| crystal | symmetry | system | theory | result | lab value |
|---|---|---|---|---|---|
| (010) monoclinic W2Cs2O7 surface | P2_1/c, no. 14 | - | DFT-r2SCAN | valence band maximum below the vacuum level 4.9 eV | - |
| Zr3MoN6 | Ia-3 | (111) surface | DFT-r2SCAN | valence band maximum below the vacuum level 5.3 eV | - |
| (01-15) rhombohedral V2TiC2 surface | R-3m, no. 166 | - | DFT-r2SCAN | γ_surf 2.3 J/m2 | - |
| (0001) rhombohedral NbSbS2 surface | R-3m, no. 166 | slab: large | BEEF-vdW, on RPBE's structures | BEEF-vdW-computed energy of adsorption for COOH -0.09 eV; BEEF-vdW-computed energy of adsorption for HCOO 0.92 eV; BEEF-vdW adsorption energy of COOH relative to that of HCOO -1.01 eV | - |
| monoclinic GaRbSe2 | C2/c, no. 15 | - | r2SCAN+rVV10, without spin-orbit coupling, at 300 K | DOS effective mass of electrons mde 3.40 mₑ; hole DOS mass 1.96 mₑ | - |
| monoclinic ZnAg2SiO4 | Pc, no. 7 | - | the study of doping limits (r2SCAN, against HSE06's band edges) | p-type dopability limit above the valence band edge 0.86 eV; n-type Fermi-level limit below EC 0.15 eV; lower of the n-type and p-type doping limits 0.15 eV | - |
| TaNbB2 | Amm2 | - | DFT-PBEsol | cell volume per atom 11 A^3/atom | - |
| monoclinic Be4CdTe5 | P2_1, no. 4 | - | r2SCAN+rVV10 | modulus of rigidity 34 GPa; Young's modulus 84 GPa | - |
| orthorhombic V2O7Se | P2_12_12_1, no. 19 | - | DFT-r2SCAN | ΔHf -1.9 eV per atom | - |
| cherepanovite (RhAs) | - | - | DFT (LDA) | calculated density 9.84 g/cm^3; formation energy ΔEcp relative to the most competing phases -6 meV/atom; total DOS at the Fermi energy 0.46 per eV per atom | density = 9.72 g/cm³ (cherepanovite) |
| trigonal BaCs2Te2 | P-3m1, no. 164 | - | r2SCAN+rVV10 | net magnetic moment μ 0.0 μB/atom | - |
| orthorhombic InS | Pbca, no. 61 | - | DFT-HSE06 | computed minimum direct band gap 2.65 eV | InS (β, orthorhombic): smallest direct gap = 2.58 eV |
| monoclinic Ta4TiAlLa4TlO20 | P2_1, no. 4 | - | DFT-r2SCAN | calculated density 7.43 g/cm^3; formation energy ΔEcp relative to the most competing phases 54 meV/atom; cohesive energy Ec 7.00 eV per atom | - |
| orthorhombic GeV2O5 | Cmcm, no. 63 | - | DFT-r2SCAN | bulk modulus 201 GPa | - |
| tetragonal ScGeTe | P4/nmm, no. 129 | - | DFT-r2SCAN | calculated density 6.09 g/cm^3; formation energy ΔEcp relative to the most competing phases 143 meV/atom; cohesive energy Ec 4.25 eV per atom; total DOS at the Fermi energy 0.48 per eV per atom | - |
| Li2Mg2Mo3O8 | Cm | - | DFT-PBEsol | net magnetic moment μ 0.0 μB/atom | - |